Simulation summary

Q: What does DFT-r2SCAN give for an In atom (bonded to 5 O; 3.50 Å from the defect) at an O vacancy holding one H (charge -1; as H on metal; the missing O was bonded to 1 In and 3 Zn; nearest metals Zn at 1.7 Å, In at 2.0 Å, Zn at 2.3 Å, Zn at 3.1 Å and Zn at 3.2 Å) in amorphous InGaZnO₄ with a low mass density of 4.75 g cm⁻³ (remark: such values missed their lab check, which had only other elements; a learned potential made the glass; it may ionize in a larger cell; metals trap two of the electrons, and in HSE06 such forms are almost never as stable as charge +1)?
A: The quadrupole coupling C_Q of ¹¹⁵In is 245 MHz and the field-gradient asymmetry η is 0.61.

Task: estimate the r²SCAN+rVV10 on rescaled rev-vdW-DF2 geometries result for B_Mo in MoSi₂(10-11) (hexagonal, Si termination, site depth 1.7 Å) (B relaxes off the site) (remark: the same calculation in rev-vdW-DF2 missed its lab check on pure metals).
Answer: substitution energy (B taken from gaseous BH3 minus 3/2 H2, Mo returned to solid Mo) 1.70 eV

Task: estimate the PBEsol ΔSCF on r²SCAN+rVV10 geometries result for a C atom (bonded to 3 H and N; one of 8 alike) of intact adsorbed Zr(NMe2)4 on Si(100)-(2×1) with every dimer capped by one OH and one H, the OH groups aligned on one side of the row (coverage 0.85 per nm²) (remark: its lab check passed, but had no case like this; at best metastable, as a reacted form is lower).
Answer: core-level C 1s binding energy (from the vacuum level of the adsorbate-free surface, calibrated to one measured line) 289.52 eV

Task: estimate the r²SCAN-D4//ωB97X-D3(BJ) result for the gas-phase dissociation SnHEt2 → SnEt2 + H (remark: not checked against measurements).
Answer: bond dissociation energy at 0 K 2.09 eV

Q: What does CCSD(T)//PBE0-D3(BJ) give for the gas-phase reaction PH2(NEt2) → PH3 + EtN=CHMe (remark: not checked against measurements)?
A: The reaction enthalpy at 298 K is 52.5 kJ/mol.

Q: What does DFT-r2SCAN give for ZnO:Be (P63mc, [Be] = 2.6×10²¹ cm⁻³, 6.25% of Zn sites) (periodic array of neutral dopants, at the undoped r2SCAN lattice, no spin-orbit coupling) (remark: not checked against measurements)?
A: The number of free carriers per dopant in the host's bands is 0.00.

Task: estimate the transition-state theory on rev-vdW-DF2//r²SCAN+rVV10 result for Mo(C6H6)2 adsorbed on a full inhibitor layer of butanethiol (bound by BuSH → C4H9S* + ½ H2; 5.6 per nm²), less one molecule per cell, on clean TiN(100) surface (1.78 nm² cell) (remark: not checked against measurements; a structure isn't fully relaxed; the reference layer relaxed to a lower form; with estimated vibrations).
Answer: Arrhenius activation energy of molecular desorption (250 °C) 0.41 eV, log10 of the rate constant of molecular desorption in s⁻¹ (150 °C) 11.5, log10 of the rate constant of molecular desorption in s⁻¹ (250 °C) 12.5 and log10 of the rate constant of molecular desorption in s⁻¹ (350 °C) 13.1

Task: estimate the transition-state theory on HSE06-D3(BJ)//r²SCAN+rVV10 result for the reaction O-H* + MoO2Cl2 → O-MoO2Cl* + HCl at a full inhibitor layer of ethanethiol (bound by EtSH + OH* → C2H5S* + H2O; 4.5 per nm²) on amorphous Al₂O₃ surface with an OH density of 7.2 nm⁻² (1.11 nm² cell, gas at 10 Pa) (remark: not checked against measurements; an unconfirmed saddle; one patch of a glass that a learned potential made; the slab has a lower form; with estimated vibrations).
Answer: log10 of the rate constant of the reaction from the adsorbed state in s⁻¹ (400 °C) 2.6

Task: estimate the HSE06 on r²SCAN+rVV10 geometries result for a freestanding (001)-oriented Hf₀.₅Zr₀.₅O₂ thin film 6 cation layers thick, cut from the ferroelectric orthorhombic Pca2_1 phase (polar axis c, Hf and Zr in alternate planes, 1×2 cell, with 2 × (OH⁻ added on the positive face and H⁺ added on the negative face) per 53 Å² cell) (remark: not checked against measurements; sensitive to the arrangement of H).
Answer: vacuum level at the polarization's positive face minus that at its negative face 1.06 eV

Task: estimate the B2GP-PLYP-D3(BJ)//ωB97X-D3(BJ) result for F⁻ production by DEA to gas-phase MoF₂(NH₂) with MoF(NH₂) as the neutral fragment (remark: not checked against measurements).
Answer: thermochemical threshold energy at 0 K 2.14 eV

Q: What does harmonic transition-state theory on RPBE//rev-vdW-DF2 give for decomposition of adsorbed CH₂CC(C)CHCHC to adsorbed CH₂CCCHCHC and adsorbed atomic carbon on Ni/Si-terminated NiSi(111)?
A: The log10 of the forward rate constant in s⁻¹ (200 °C) is -3.2, the log10 of the forward rate constant in s⁻¹ (300 °C) is -0.5 and the log10 of the forward rate constant in s⁻¹ (400 °C) is 1.5.

Q: What does r²SCAN+rVV10 give for (Mg, Hf)-codoped w-GaN with Mg on 8.33% and Hf on 8.33% of cation sites ((0001) film at +2% biaxial strain, one quasi-random Ga40Mg4Hf4N48 cell)?
A: The density is 6.147 g/cm³, the effective polar phonon frequency (perpendicular to c) is 515 cm-1 and the effective polar phonon frequency (along c) is 463 cm-1.

Q: What does DFT-r2SCAN give for ZrO₂ in the tetragonal P42/nmc phase with 12.5% gallium and 12.5% niobium substitution on the cation sublattice (stress-free, one quasi-random Zr24Ga4Nb4O64 cell) (remark: the same calculation in r2SCAN+rVV10 missed its lab check; the tetragonal cell is distorted, and is tetragonal only on average; the cell is held, and may deform if free; linear only in small fields)?
A: The mean static permittivity (at fixed strain) is 50.4, the lowest principal static permittivity (at fixed strain) is 19.0, the middle principal static permittivity (at fixed strain) is 58.3 and the highest principal static permittivity (at fixed strain) is 73.8.

Task: estimate the rev-vdW-DF2//r²SCAN+rVV10 result for the etch step *TiF2 + HF(g) → *TiF2-F + H (on 1 F) (HF splitting its H-F bond) on fluorinated anatase TiO2(101), with 5.2 terminal F and 5.2 bridging F per nm² (1.16 nm² cell) (remark: not checked against measurements).
Answer: adsorption energy before reaction (negative if bound) -0.20 eV and energy of the same dissociation (from the separated reactants to its lowest product found, which may be bonded otherwise than in the equation) 0.55 eV

Q: What does LAK on r²SCAN geometries give for an O atom (neighbours Zn at 1.94 Å (which has 4 O), Zn at 2.14 Å (5 O), In at 2.16 Å (6 O), In at 2.17 Å (4 O); 3.04 Å from the defect) at an O vacancy (charge +1; the missing O was bonded to 4 In; nearest metals In at 1.9 Å, In at 2.1 Å, In at 2.4 Å, In at 2.9 Å and In at 3.7 Å) in amorphous In-Zn oxide (In:Zn = 5:1) (remark: a learned potential made the glass; it may ionize in a larger cell; this form is never the stable one in HSE06)?
A: The net s spin on the atom (in its PAW sphere) is 0.005 electrons and the net p spin on the atom (in its PAW sphere) is 0.058 electrons.

Task: estimate the r²SCAN+rVV10 result for MoCl₅ on O-precovered Ru(0001) (quarter monolayer, hcp hollows, 2×2 periodicity) (coverage 0.99 per nm², intact) (remark: not checked against measurements; at best metastable, as a reacted form is lower in r2SCAN+rVV10).
Answer: adsorption energy (negative if bound) -4.25 eV

Task: estimate the BEEF-vdW on rescaled rev-vdW-DF2 geometries result for N in place of one Si atom 4.6 Å below the Si-terminated NiSi2(111) surface (N relaxes off the site) (remark: the same calculation in rev-vdW-DF2 missed its lab check on pure metals).
Answer: substitution energy (N taken from gaseous NH3 minus 3/2 H2, Si returned to solid Si) 2.97 eV

Q: What does ωB97M-V//ωB97X-D3(BJ) give for the gas-phase dissociative electron attachment e⁻ + Rh(NH2)3 → Rh(NH2)2⁻ + NH2 (remark: not checked against measurements; a ground state's spin is unsure)?
A: The thermochemical threshold energy at 0 K is 1.44 eV.

Q: What does B2GP-PLYP-D3(BJ)//ωB97X-D3(BJ) give for the gas-phase dissociative ionization e⁻ + SiMeI2 → SiMeI + I⁺ + 2 e⁻ (remark: not checked against measurements)?
A: The thermochemical threshold energy at 0 K is 12.28 eV.

Task: estimate the optB88-vdW//r²SCAN+rVV10 result for the reaction N-H* + Ru(C6H6)(chd) → N-Ru(C6H6)(chd·H)* (Ru(C6H6)(chd) = (benzene)(1,3-cyclohexadiene)ruthenium) at a full inhibitor layer of acetic acid (bound by AcOH + NH2* → C2H3O2* + NH3; 4.3 per nm²), less one molecule per cell, on amorphous Si₃N₄ with 4.3 NH₂ and 4.3 NH per 100 Å² of surface (1.16 nm² cell) (remark: not checked against measurements; a spectator ligand has slipped on or left its metal; its edge-sharing tetrahedra may be unusually reactive; one patch of a glass that a learned potential made; the slab has a lower form).
Answer: transition-state energy (relative to the separated reactants) 0.88 eV, activation barrier (from the adsorbed state) 1.92 eV, shift of the transition-state energy by the inhibitor (inhibited less uninhibited surface, each at its best site) 0.30 eV and reaction energy (from the separated reactants to the adsorbed products) 0.06 eV

Q: What does LAK on r²SCAN geometries give for an In atom (bonded to 5 O; 3.72 Å from the defect) at an O vacancy holding one H (charge +1; as H on metal; the missing O was bonded to 4 In; nearest metals In at 2.0 Å, In at 2.3 Å, In at 2.6 Å, In at 2.6 Å and In at 3.5 Å) in a-InGaZnO (In:Ga:Zn = 4:1:1) (remark: such values missed their lab check, which had only other elements; a learned potential made the glass)?
A: The quadrupole coupling C_Q of ¹¹⁵In is -85 MHz.

Task: estimate the r²SCAN-D4//ωB97X-D3(BJ) result for the gas-phase dissociative electron attachment e⁻ + CF3CF2CH3 → CH3CF2CF2 + F⁻ (parent molecule: 1,1,1,2,2-pentafluoropropane) (remark: not checked against measurements).
Answer: thermochemical threshold energy at 0 K 1.95 eV

Task: estimate the ωB97X-D3(BJ) result for gaseous Hf(NMe2)2⁺ (doublet, cation of: bis(dimethylamido)hafnium).
Answer: Hf-N distance (center to ligand) 1.948 Å and N-Hf-N angle 115 degrees

Task: estimate the detailed balance with unit sticking on optB88-vdW//rev-vdW-DF2 result for Cu(111) with adsorbed AlH₃(N(CH₃)₃) (remark: the same calculation in rev-vdW-DF2 missed its lab check on binding energies).
Answer: log10 of the desorption rate constant in s⁻¹ (200 °C) 1.4, log10 of the desorption rate constant in s⁻¹ (300 °C) 4.1 and log10 of the desorption rate constant in s⁻¹ (400 °C) 5.9